We ran r2SCAN+rVV10//rev-vdW-DF2 on splitting of CHNH2* into co-products NH2* and CH* on the (111) face of rhodium (remark: the same calculation in rev-vdW-DF2 missed its lab check; the slab's lower magnetic state isn't used) and found that its ETS − EIS, with the adsorbed reactant as initial state is 1.08 eV.